gaseous Sn(OH)⁻, triplet, anion of: hydroxotin by PBE0-D3(BJ)//ωB97X-D3(BJ) (remark: the singlet is spin-contaminated, so the true gap is probably about twice this) → E(singlet) − E(triplet) 0.20 eV
dissociative ionization of gas-phase NbS2 by electron impact to give NbS⁺ + S + 2e⁻ by PBE0-D3(BJ)//ωB97X-D3(BJ) (remark: not checked against measurements) → thermochemical reaction threshold ΔE(0 K) 12.24 eV
hydroxylated monoclinic HfO2(-111) surface (2.3 terminal OH/nm², 2.3 bridging OH/nm²), C atom (bonded to H, N and C, and to Hf of the surface) of intact adsorbed pyrrole, coverage 0.76 per nm² by HSE06 ΔSCF on r2SCAN+rVV10 geometries (remark: its lab check passed, but had no case like this) → C 1s XPS peak position on a binding-energy scale zeroed at the adsorbate-free surface's vacuum level and calibrated with one measured line 290.21 eV
one W atom on free-standing monolayer 1H-MoS2 with Nb in place of one Mo by r2SCAN+rVV10 (remark: not checked against measurements; the path crosses beside the opening; assumes that the spin changes freely; a lower state that displaces an atom of the sheet isn't counted) → through-sheet diffusion barrier from the deepest site 2.67 eV
Si3N4 (P63/m), β-Si3N4-type structure, in tension along [10-11], other stresses relaxed by RPBE (remark: not checked against measurements) → engineering tensile strain at peak stress 22.5 %
amorphous indium gallium zinc oxide with an atomic ratio of In:Ga:Zn = 3:1:1, O atom (bonded to 4 In at 2.18 to 2.29 Å), defect-free, quenched sample 1 by HSE06 on r2SCAN geometries (remark: such values missed their lab check; a learned potential made the glass; the sign means little, as η is near 1) → C_Q(¹⁷O) -2.56 MHz
α-quartz SiO2 (P3221), O_i–O_i complex, charge -1, spin 1/2, about C1 symmetry, nucleus: O with 2 Si at 1.61 to 1.64 Å, 2.42 Å from the atom with the most spin by r2SCAN on HSE06 geometries (remark: in a test radical the isotropic part was over 25% off the all-electron value) → isotropic part of the ¹⁷O hyperfine tensor -2.76 MHz, uniaxial hyperfine constant b of the oxygen-17 nucleus (A∥ = a + 2b) -4.93 MHz
N vacancy near the interface of Si3N4 on the polar faces of Al0.25Ga0.75N, 1.2 Å into the amorphous Si3N4 from interface 1, the metal face, (0001), of Al0.25Ga0.75N against Si3N4, total charge +2, reaction: H in the N vacancy → the vacancy + H on a nearby anion by r2SCAN + transition-state theory with a kT/h prefactor (remark: one path at one site in one model; a higher saddle may be missing; more than one step, with one saddle converged; not checked against measurements) → order of magnitude, log10(k/s⁻¹), of the forward rate with zero-point vibrational energy correction at 125 °C -19.9, order of magnitude, log10(k/s⁻¹), of the forward rate with zero-point vibrational energy correction at 400 °C -6.2
near-interfacial H_i defect in an a-Al2O3/a-InGaZnO4 stack, 4.5 Å into the amorphous InGaZnO4 from interface 1, bonded to 1 O at charge +1, bonded to 1 Ga at charge -1 by r2SCAN (remark: one site in one model; one charge is only metastable; the glass itself may hold the carrier; its depth differs with its charge; the same calculation in HSE06 missed its lab check) → +1/-1 trap level above the valence band edge of amorphous InGaZnO4 2.30 eV
V_O + F near the interface of a-SiO2 on a-InGaZnO4, 1.3 Å into the amorphous InGaZnO4 from interface 1 by HSE06 (remark: one site in one model) → integrated spin density in charge state +1 0.00 Bohr magnetons, shortest bond distance from the F atom, to a neighbouring Ga, charge state +1 1.901 Å, IAO charge on the fluorine atom (q = +1) -0.52 e
one additional N atom incorporated in an amorphous Ta4N5 matrix, in one cell, at the highest saddle of the easiest endless path, with nearby atoms N 1.39, Ta 2.03, Ta 2.07, Ta 2.41 Å away by r2SCAN (remark: a learned potential made the glass) → atoms-in-molecules (AIM) net charge on the N atom -1.01 e, N partial volume (approx.) 6.5 Å³, max. host atom displacement (N moves most) 0.43 Å
amorphous indium gallium zinc oxide with an atomic ratio of In:Ga:Zn = 2:1:3, O atom (bonded to 1 In, 1 Ga and 2 Zn; 3.90 Å from the defect) at an O vacancy (charge +2; the missing O was bonded to 2 In and 2 Zn; nearest metals Zn at 2.5 Å, Zn at 2.5 Å, In at 2.5 Å, In at 3.0 Å and Zn at 3.1 Å) by HSE06 on r2SCAN geometries (remark: such values missed their lab check; a learned potential made the glass) → C_Q(¹⁷O) -2.20 MHz
the aqueous cleavage of the Si-N bond of Si(OH)2-NH in the ring Si(OH)2NH(SiH2NH)2 (a cluster model of silicon nitride) by water (helped by H3PO4), 3 further explicit waters, etchant at 1 mol/L, associative path by ωB97M-V/SMD//B3LYP-D4 (remark: this method missed its lab check) → ΔG‡ of TS4 (Si–N bond scission) measured from the separated reactants at 25 °C 31.8 kJ mol⁻¹, Gibbs free energy of the product complex relative to the separated reactants at 25 °C -28.2 kJ mol⁻¹
one Y atom on free-standing monolayer 1H-TaS2 with O in place of one S of the upper face, where it lands from above, in a periodic sheet of 48 atoms by rev-vdW-DF2 → Φ (atom side) 4.76 eV
clean RuAl(110) surface, N atom (bonded to O, and to Ru of the surface) of intact adsorbed NO, coverage 1.00 per nm² by r2SCAN on r2SCAN+rVV10 geometries (remark: at best metastable, as a reacted form is lower) → ground-state Bader charge of N 0.15 e, Q_Bader of N (final state, incl. core-hole charge) -0.35 e, Bader electrons gained by the adsorbate upon core-hole creation (overestimates the charge transfer) 1.09
gas-phase reaction Te(tBu)2 → TeH(tBu) + Me2C=CH2 by ωB97M(2)//PBE0-D3(BJ) (remark: not checked against measurements) → ΔH_rxn at 298 K 77.5 kJ mol⁻¹
O vacancy plus added NH near the interface between amorphous HfO2 and the amorphous InGaZn4O7 beneath it, 0.2 Å into the amorphous HfO2 from interface 1 by HISS (remark: one site in one model; the defect moves or rebonds away from this site; a lower structure may be missing; the passivant doesn't stay bonded at the defect; includes a wider rearrangement of the stack; not checked against measurements) → energy of the passivating reaction with atom exchange against N2 and H2 molecules (negative when exothermic), Fermi level mid-gap in amorphous InGaZn4O7 1.40 eV, energy change on passivating with NH3 and liberating H2 (negative if exothermic), E_F at mid-gap of amorphous InGaZn4O7 2.63 eV
loss of one H atom from adsorbed CH3CH(CH3)NC(CH2)NCH(CH3)CH3 to the Ni/Si-terminated NiSi(111) surface, leaving CH3CH(CH3)NC(CH2)NC(CH3)CH3* and H* by optB88-vdW//rev-vdW-DF2 (remark: not checked against measurements) → ΔE of reaction with adsorbates at infinite separation -0.09 eV
LiAg2Al (Fm-3m), averaged over orientations, single crystal with fully diffuse surfaces by RPBE + a Boltzmann size-effect model (remark: not checked against measurements; its bulk resistivity comes from a calculation that missed its lab check) → film resistivity ρ at t = 5 nm, T = 295 K 13.5 μΩ-cm, film resistivity ρ at t = 10 nm, T = 295 K 9.61 μΩ-cm, film resistivity ρ at t = 20 nm, T = 295 K 7.47 μΩ-cm, film resistivity ρ at t = 50 nm, T = 295 K 6.12 μΩ-cm
gas-phase BF(OH) fragmenting into B(OH) and atomic fluorine by PBE0-D3(BJ)//ωB97X-D3(BJ) (remark: not checked against measurements) → 0 K bond dissociation energy 5.25 eV
the Σ5 (110)/(7-10)[001] asymmetric tilt grain boundary in bcc Ta by PBEsol (remark: the same calculation in r2SCAN missed its lab check; may depend on the cell's size) → GBE (grain boundary energy) 1.602 J/m²
HfSiO4 (I41/amd), N on O's site, charge +3, spin 1, about C1 symmetry, nucleus: O with 1 Si at 1.63 Å and 2 Hf at 2.10 to 2.34 Å, 2.69 Å from the atom with the most spin by r2SCAN on HSE06 geometries (remark: this charge is never the stable one; a lower, rearranged state exists) → ¹⁷O quadrupole coupling constant -2.81 MHz, net unpaired spin inside the atomic Voronoi polyhedron 0.028 electrons
reaction Ir(Cp)* → Ir(cyclo[CCHCHCHCH])* + H* on Ir(111) by r2SCAN+rVV10//rev-vdW-DF2 (remark: this method puts whole depositions too far uphill) → ΔE of reaction with adsorbates at infinite separation 0.55 eV
the gas-phase reaction InMe2(CH2tBu) → InMe2 + CH2tBu by a collision-limit estimate on PBE0-D3(BJ) (remark: not checked against measurements) → upper limit of log10 k∞ (k∞ in s⁻¹) at 200 °C -6.9, upper limit of log10 k∞ (k∞ in s⁻¹) at 300 °C -2.2, upper limit of log10 k∞ (k∞ in s⁻¹) at 400 °C 1.1